* uncovered Ta(110) surface, reaction NMe2* → MeN=CH2* + H* (ligand's decomposition on a metal; following HNMe2 → NMe2* + H), 1.23 nm² slab cell: r2SCAN+rVV10 (remark: other bonds change too; the starting surface has a lower form) change in the calculated reaction energy on including ZPE -0.21 eV
* Si(110), with one H on each top Si atom, etch step (*Si)SiF3 → *SiF + SiF2(g) (SiF2 leaving; once the site has reacted with 2 HF), 1.25 nm² cell: r2SCAN+rVV10 (remark: may include the relief of strain in an etched pit) ΔE_ZPE to the separated products -0.09 eV
* β-Si3N4(0001) surface with 6.0 NH2 and 6.0 NH groups per nm², etch step (*N)2(*NH)Si(NH2) + HF(g) + HF(g) → (*N)(*NH)SiF(NH2) + *NH + HF(g) (HF breaking the Si-N back bond (to *N), with a second HF as the proton's relay), lateral cell area of 1.50 nm²: r2SCAN+rVV10 ΔE_ZPE for the reaction, from isolated reactants to isolated products 0.16 eV
* otherwise H-covered InN(0001)-2×2 with N adatoms, reaction C2H5* + H* → C2H6(g) (recombinative desorption) at an adatom and the nearest rest atom (N-C2H5 and In-H), 1.30 nm² cell: r2SCAN+rVV10 (remark: a structure isn't fully relaxed) zero-point vibrational contribution to the energy of reaction to the separated products 0.05 eV
* fluorinated (-111)-oriented slab of monoclinic HfO2 with 18.3 × 10¹⁴ fluorine atoms per cm², ligand transfer F* + CH3COOH → CH3COO* + HF, which hands CH3COO to a top Hf atom (originally bonded to 5 F and 3 O), lateral cell area of 1.31 nm²: r2SCAN+rVV10 (remark: other bonds change too; the ligand ends on another atom; the starting site has a lower form; the surface is metastable, as it has a lower form) ΔE_ZPE for the reaction, from isolated reactants to isolated products -0.06 eV
* Ge(110) whose top-layer Ge atoms each carry one F, etch step (*Ge)GeF3 + Cl2(g) → *GeCl + GeClF3(g) (Cl2 breaking the last Ge-Ge back bond; once the site has reacted with 2 F2), lateral cell area of 1.36 nm²: r2SCAN+rVV10 ΔE_ZPE for the reaction, from isolated reactants to isolated products 0.02 eV
* clean Si(001)-(2×1) apart from the reaction site, reaction I* + H* → HI(g) (recombinative desorption) at facing atoms of two dimer rows (Si-I and Ge-H), 2.36 nm² slab cell: r2SCAN+rVV10 (remark: a state with two lone dangling bonds may have a lower, spin-polarized form) zero-point vibrational contribution to the energy of reaction to the separated products -0.10 eV
* Ru(10-10) with a terrace Cl density of 1.1 per nm², etch step *RuCl3 + *Cl → RuCl4(g) (the Ru is an adatom, and takes Cl from the terrace), lateral cell area of 0.92 nm²: r2SCAN+rVV10 (remark: a structure isn't fully relaxed; r2SCAN+rVV10's magnetism here may be an artefact; the open-shell product is less sure) ΔZPE for the step to the separated products -0.02 eV